| crystal | space group | system | method | remark | total reaction energy per atom removed [eV] |
|---|---|---|---|---|---|
| (100) LiF surface | - | reaction Li* + F* + SiH4(g) → Li vacancy + LiH(g) + SiH3F(g) at a top Li atom (originally bonded to 5 F), 1.18 nm² cell | ωB97M-V//r2SCAN+rVV10 | r2SCAN+rVV10 missed its lab check on which materials etch | 4.99 |
| fluorinated β-Ga₂O₃(010) with 11.6×10¹⁴ F/cm² | - | reaction Ga* + 3 F* + 3 CH3SH(g) → Ga vacancy + Ga(SCH3)3(g) + 3 HF(g) at a top Ga atom (originally bonded to 3 F and 2 O), 1.37 nm² cell | rev-vdW-DF2//r2SCAN+rVV10 | r2SCAN+rVV10 missed its lab check on which materials etch; the surface is metastable, as it has a lower form | 3.47 |
| fivefold site of ScF₃(100) | - | reaction Sc* + 3 F* + 2 HBr(g) → Sc vacancy + ScFBr2(g) + 2 HF(g) at a top Sc atom (originally bonded to 5 F), 1.62 nm² cell | HSE06-D3(BJ)//r2SCAN+rVV10 | r2SCAN+rVV10 missed its lab check on which materials etch; the vacancy's form may be peculiar to r2SCAN+rVV10 | 5.87 |
| HfF₄(s) | C2/c | etch reaction HfF4(s) + H(Me2amd)(g) → HfF3(Me2amd)(g) + HF(g) (Me2amd = N,N'-dimethylacetamidinate) | ωB97M-V//r2SCAN+rVV10 | only r2SCAN+rVV10 has a lab check's verdict | 2.92 |
| (11-20) surface of α-AlF₃ | - | reaction Al* + 3 F* + Ga(NMe2)3(g) → Al vacancy + AlF2(NMe2)(g) + GaF(NMe2)2(g) at a top Al atom (originally bonded to 5 F), 1.39 nm² cell | rev-vdW-DF2//r2SCAN+rVV10 | r2SCAN+rVV10 missed its lab check on which materials etch | 3.67 |
| (10-14) CoCl₂ surface | - | reaction Co* + 2 Cl* + 2 CO(g) → Co vacancy + CoCl2(CO)2(g) at a top Co atom (originally bonded to 5 Cl), 1.49 nm² cell | rev-vdW-DF2//r2SCAN+rVV10 | not checked against measurements; another spin state is close in energy | -0.21 |
| (100)-oriented β-ZrF₄ surface | - | reaction Zr* + 4 F* + 2 NH3(g) → Zr vacancy + ZrF4(NH3)2(g) at a top Zr atom (originally bonded to 6 F), 1.54 nm² cell | r2SCAN+rVV10 | not checked against measurements | 1.53 |
| bulk ZnCl2 | Pna21 | etch reaction ZnCl2(s) + 2 CH4(g) → Zn(CH3)2(g) + 2 HCl(g) | RPBE//r2SCAN+rVV10 | only r2SCAN+rVV10 has a lab check's verdict | 3.36 |
| TiO₂(s) | P42/mnm | etch reaction TiO2(s) + 4 CH3COOH(g) → Ti(CH3COO)4(g) + 2 H2O(g) | rev-vdW-DF2//r2SCAN+rVV10 | only r2SCAN+rVV10 has a lab check's verdict | 0.37 |
| Y₂O₃(s) | Ia-3 | etch reaction 1/2 Y2O3(s) + 3 H(Me2amd)(g) → Y(Me2amd)3(g) + 1.5 H2O(g) (Me2amd = N,N'-dimethylacetamidinate) | r2SCAN+rVV10 | - | 2.19 |
| InF₃(s) | R-3c | etch reaction InF3(s) + pyridine(g) → InF3(py)(g) (py = pyridine) | rev-vdW-DF2//r2SCAN+rVV10 | only r2SCAN+rVV10 has a lab check's verdict | 1.41 |
| (0001) surface of ruthenium with one adatom | - | reaction Ru* + 4 CO(g) → Ru(CO)4(g) at the added Ru atom (originally bonded to 3 Ru), 1.57 nm² cell | r2SCAN+rVV10 | not checked against measurements | -3.78 |